Calculated properties

yttrium bismuth selenide Y₃BiSe₂ [No. 12]
functional: r2SCAN
D_calc: 6.64 g/cm^3
ΔE vs. competing phases: 21 meV per atom
E_coh: 4.98 eV/atom
DOS at the Fermi level: 0.39 per eV per atom